First-principles data

* ZrSnS2Se2 (Pm, monoclinic), two-dimensional crystal, 1-layer-thick film: GGA-PBEsol (remark: doubtful) work function φ 5.92 eV
* AlIn3Se4 (P1): r2SCAN+D3(BJ) highest Γ-point phonon frequency of the simulation cell 329.5 cm^-1
* LaSc2RuO6 (R3, rhombohedral), aluminum atom occupying a ruthenium lattice site, site fraction 1/4: GGA-PBEsol substitutional energy -5.96 eV
* MgCdZn2O4 (P3m1, trigonal): GGA-PBE (remark: without LO-TO splitting) highest optical phonon frequency at Γ 579 cm^-1
* Hf2ZrTiO8 (Pm, monoclinic), neutral oxygen vacancy (next to 3 Hf and 1 Zr), 24-atom host supercell: GGA-PBEsol average outward relaxation of the first-neighbor shell around the defect 0.008 Å, maximum host-atom displacement 0.084 Å
* (010) CsRbCu2O4 surface (Amm2, orthorhombic), t_film = 10.2 Å: GGA-PBEsol average nearest-neighbor distance ⟨d_NN⟩ 2.061 Å, extent of the slab's atomic coordinates along the surface normal 8.020 Å, min. internuclear distance 1.822 Å
* SnGeSSe3 (Cm, monoclinic), two-dimensional crystal, 1-layer-thick film: PBE+D3(BJ) ΔH_f -0.20 eV/atom
* Na2Ga2SiGe3O12 (P1, triclinic): MACE-MPA-0 (machine-learned potential) Hill-averaged shear modulus G_H 49.92 GPa, Hill-averaged Young's modulus 127.8 GPa, highest Γ-point phonon frequency of the simulation cell 942.9 cm^-1, mixing energy relative to NaGaSi2O6 and NaGaGe2O6 in the C2/c structure 2.635 meV atom⁻¹, ν_VRH 0.280, speed of sound (longitudinal, polycrystalline) 6.081 km s⁻¹
* cubic cadmium(II) telluride, phosphorus atom occupying a tellurium lattice site, site fraction 1/16: GGA-PBE unit cell dimension a 6.568 Å, doped-site bond distance d_avg, averaged over the 4 nearest neighbours 2.534 Å, relative change in volume per atom -2.248 %
* Ta2NbC3 (P-3m1, trigonal), titanium atom occupying a niobium lattice site, site fraction 1/4: r²SCAN substitutional energy -0.97 eV
* η2-AlCu (C2/m, monoclinic), neutral aluminum vacancy (next to 6 Al and 6 Cu), 30-atom host supercell: LDA DOS near E_F (about ±0.4 eV) 0.233 states/eV per atom
* (001) NiCu2 surface (I4/mmm, tetragonal), t_film = 5.3 Å: GGA-PBEsol (remark: doubtful) DOS near E_F (about ±0.2 eV) 0.765 states/eV per atom
* (110) Heusler TiAlRu2 surface (Fm-3m, cubic), t_film = 4.3 Å: GGA-PBEsol surface energy per unit area 2.61 J/m2
* (010) AuAlS3 surface (Cc, monoclinic), t_film = 11.3 Å: GGA-PBEsol calculated electronic band gap 0.71 eV
* ZnTe (F-43m): LDA calculated electronic band gap 1.38 eV [measured: band gap 2.25 eV (sphalerite, at Γ)]
* Ge2SiN4 (Cc), neutral N interstitial, 28-atom cell: GGA-PBEsol total spin moment per cell 1 μB, largest local spin magnetic moment μ_spin 0.311 μB